DFT results

O hopping along Si⁰-Si²⁺-O at a Si(001)/SiO2 interface, model A (entry 15: Si-Si 2.34 Å, Si-O-Si 138°) | r2SCAN (VASP, relaxed, test path: True) | energy change in the hop 5.81 eV | migration barrier 5.81 eV
B migration along the O–Si⁴⁺–O path in a-SiO<sub>2</sub> containing an oxygen vacancy (around site 63, Si–O–Si angles 127° and 147°) | PET-MAD (a learned potential) | energy change in the hop -1.31 eV | migration barrier 1.38 eV